Within PBE+D3(BJ), 4H-SnS2 [P63mc] (+0.8% biaxial strain in the (0001) plane) is found to have an out-of-plane strain normal to (0001) of -0.657 %.

LaIr3Si2 [P6/mmm] (-2% biaxial strain in the (0001) plane) was studied in PBE, where its out-of-plane strain normal to (0001) equals 1.464 %.

Within PBEsol, corundum-type In2O3 (+2% isotropic strain within the (0001) plane) is found to have an out-of-plane strain normal to (0001) of -2.098 %.

trigonal Ti4Al2CN [P-3m1, no. 164] (+2.25% isotropic strain within the (0001) plane) was studied in PBE, where its out-of-plane strain normal to (0001) equals -1.327 %.

Within PBE+D3(BJ), trigonal ordered Sn0.75Si0.25Se2 [P-3m1, no. 164] (-0.75% isotropic strain within the (0001) plane) is found to have an out-of-plane strain normal to (0001) of 0.722 %.

TaMoSSe3 [P3m1] (-1% biaxial strain in the (0001) plane) was studied in PBE+D3(BJ), where its out-of-plane strain normal to (0001) equals 0.313 %.

Sn5Ge6Si3 [R3m] (-0.5% biaxial strain in the (0001) plane) was studied in PBEsol, where its out-of-plane strain normal to (0001) equals 0.225 %.

trigonal Mo2SSe2Te [P3m1, no. 156] (+1.5% isotropic strain within the (0001) plane) was studied in rev-vdW-DF2, where its out-of-plane strain normal to (0001) equals -0.684 %.

rhombohedral YSc4N5 [R-3m, no. 166] (-1.5% isotropic strain within the (0001) plane) was studied in PBEsol, where its out-of-plane strain normal to (0001) equals 0.714 %.

trigonal InGa3Se3S [P3m1, no. 156] (+1.5% isotropic strain within the (0001) plane) was studied in PBE+D3(BJ), where its out-of-plane strain normal to (0001) equals -1.004 %.

Within PBE, InGaO3 [R32] (-2.4% biaxial strain in the (0001) plane) is found to have an out-of-plane strain normal to (0001) of 2.189 %.

1T-HfS2 [P-3m1] (-0.5% biaxial strain in the (0001) plane) was studied in PBE+D3(BJ), where its out-of-plane strain normal to (0001) equals 0.190 %.

Within PBEsol, alpha-GeTe [R3m] (+0.8% biaxial strain in the (0001) plane) is found to have an out-of-plane strain normal to (0001) of -0.720 %.

wurtzite InSb (-1.6% isotropic strain within the (0001) plane) was studied in PBE, where its out-of-plane strain normal to (0001) equals 0.808 %.

rhombohedral ordered AlP0.4As0.6 [R3m, no. 160] (+0.5% isotropic strain within the (0001) plane) was studied in PBE, where its out-of-plane strain normal to (0001) equals -0.239 %.

Within PBE, Pb2TeS [R-3m] (+1.5% biaxial strain in the (0001) plane) is found to have an out-of-plane strain normal to (0001) of -1.542 %.